Within r2SCAN meta-GGA, the (11-26) surface of Ba3Lu4O9 in R3 is found to have a surface energy of 1.17 J/m².